DFT results

Calculations on low cristobalite (SiO$_2$) with DFT-PBEsol (remark: doubtful: it includes the strain energy of another functional's geometry) yield an energy relative to the P213 structure of -9.32 meV/atom.

Calculations on cubic CrSi (space group F$\bar{4}$3m) with MACE-MPA-0 (machine-learned potential) yield an energy relative to the P213 structure of 1309 meV/atom.

With PW91, we obtain for RuSi (space group F-43m) (remark: doubtful: it includes the strain energy of another functional's geometry) an energy relative to the P213 structure of 868.3 meV/atom.

Calculations on cubic CoSi (space group F$\bar{4}$3m) with RPBE (remark: doubtful: it includes the strain energy of another functional's geometry) yield an energy relative to the P213 structure of 945.6 meV/atom.

With PET-OMat-S (machine-learned potential), we obtain for cubic NiSi (space group F$\bar{4}$3m) an energy relative to the P213 structure of 638.2 meV/atom.

Calculations on B2 OsSi with PET-OMAD-S (machine-learned potential) yield an energy relative to the P213 structure of -9.07 meV/atom.

Calculations on hexagonal RuGe (space group P6$_3$/mmc) (atoms initially in the NiAs-type arrangement) with DFT-PBE (remark: doubtful: it includes the strain energy of another functional's geometry) yield an energy relative to the P213 structure of 143.9 meV/atom.

Calculations on cubic PtMg (space group Pm$\bar{3}$m) with EAM (force field) yield an energy relative to the P213 structure of -103.6 meV/atom.